Calculated properties

[r²SCAN] monoclinic Sr2NiAs2 (C2/m): plasma frequency = 2.30 eV, rms Fermi velocity = 3.11 ×10⁵ m/s, resistivity times mean free path = 32.4 ×10⁻¹⁶ Ω m², lowest plasma frequency = 0.93 eV, highest plasma frequency = 3.48 eV, resistivity times mean free path along best axis = 16.6 ×10⁻¹⁶ Ω m²
[r²SCAN] Rb3Pr2PmO6 (C2/m): hole mass (at 12° from a) = 2.6 m_e, hole mass (along b) = 3.1 m_e, hole mass (at 12° from the normal to the ab plane) = 5.5 m_e
[r²SCAN shifted to the HSE06 gap] EuMnSbF (P4/nmm): refractive index at 589 nm (across c) = 2.89, refractive index at 589 nm (along c) = 2.90
[r²SCAN+rVV10] RbCuPuS3 (Cmcm): net magnetic moment = 0.67 μB per atom
[r²SCAN] tetragonal La2RhIr3As4 (P-4m2): magnetisation = 0.035 T, spin polarisation at Fermi level = 11 %
[r²SCAN] orthorhombic YAg7Ga5 (Imm2): colour CIELAB (L*) = 87, colour CIELAB (a*) = 0.00, colour CIELAB (b*) = 4, colour CIELAB (C*) = 4
[r²SCAN] orthorhombic TaNbIrPt (Pmmm): interband ε2 (0.5 eV) = 24, interband ε2 (0.75 eV) = 18, interband ε2 (1 eV) = 15, interband ε2 (1.25 eV) = 14, interband ε2 (1.5 eV) = 17, interband ε2 (2 eV) = 28
[HSE] orthorhombic Sr2GaSbTe5 (Cmc2_1): computed band gap = 0.87 eV
[r²SCAN] tetragonal Ag2CuSn (P4/mmm): bulk modulus = 98 GPa
[r²SCAN+rVV10] Tl4Ce3MnS8 (R-3m): largest spin moment within a sphere = 4.44 μB
[r²SCAN] cubic Ti3Cu3C (Fd-3m): formation energy = -0.39 eV per atom
[r²SCAN+U] rhombohedral Zr3VF15 (R-3c): bulk over shear modulus = 1.79, longitudinal sound speed = 6.51 km/s, transverse sound speed = 3.69 km/s, mean sound speed = 4.10 km/s, Debye temperature = 533 K, minimum lattice thermal conductivity = 1.5 W/(m K)
[r²SCAN] monoclinic Na2ZnPt2O6 (C2/m): mean electron effective mass = 1.80 electron masses
[r²SCAN] tetragonal ordered Ti2Ga0.5Al2.5 (P4/m): states at the Fermi level = 0.56 per eV per atom
[r²SCAN] monoclinic Ba6Sn2P (P2_1/c): bulk over shear modulus = 1.86, longitudinal sound speed = 2.57 km/s, transverse sound speed = 1.44 km/s, mean sound speed = 1.60 km/s, Debye temperature = 132 K, minimum lattice thermal conductivity = 0.23 W/(m K)
[r²SCAN] monoclinic CaCuP4O12 (C2/c): bulk over shear modulus = 2.08, longitudinal sound speed = 4.59 km/s, transverse sound speed = 2.48 km/s, mean sound speed = 2.77 km/s, Debye temperature = 354 K, minimum lattice thermal conductivity = 0.98 W/(m K)
[r²SCAN+rVV10 shifted to the HSE06 gap] C10H14N2O6S2 (P21/c): refractive index at long wavelengths = 1.79, electronic permittivity = 3.20, refractive index at 589 nm = 1.85, birefringence at long wavelengths = 0.251, birefringence at 589 nm = 0.302, Abbe number = 17
[r²SCAN+rVV10] monoclinic La6BiAs5 (C2/m): interband ε2 (3 eV) = 9.6, interband ε2 (5 eV) = 8.5
[r²SCAN+rVV10] rhombohedral In6SnBr8 (R-3): nearest neighbours (Sn–Br) = 2.95 Å, nearest neighbours (In–Br) = 3.01 Å
[r²SCAN] orthorhombic TiCrCo (Imma): unscreened plasma energy of free electrons = 3.44 eV, least unscreened plasma energy over polarisations = 3.38 eV, lowest plasmon = 11.07 eV, sunlight absorbed by an opaque piece = 39 %, daylight through a 10 nm film = 14 %, width of hyperbolic range = 0.00 eV
[r²SCAN] tetragonal Y2Ni2Ir2P3 (I-4m2): resistivity times mean free path along worst axis = 51.3 ×10⁻¹⁶ Ω m²
[r²SCAN] Sr3Zn4Al2 (C2/m): width of hyperbolic range = 0.00 eV, mean interband ε2 from 800 to 2500 nm = 35
[r²SCAN+U+rVV10] orthorhombic MnSnOCl2 (Cmcm): sizes of spin moments (with spin-orbit coupling, Mn) = 4.34 μB
[r²SCAN] La2CF (R3m): interband ε2 (3 eV) = 10, interband ε2 (5 eV) = 4.0